Computed values

compound, system, functional, remark, result
gaseous FeCp(NH2), name: amido(cyclopentadienyl)iron, ωB97M-V//ωB97X-D3(BJ), not checked against measurements; spin-contaminated, vertical ionization energy 7.66 eV
gaseous SnClI3, name: chlorotriiodotin, PBE0-D3(BJ)//ωB97X-D3(BJ), not checked against measurements, vertical ionization energy 9.39 eV; adiabatic ionization energy 9.23 eV; adiabatic electron affinity 2.82 eV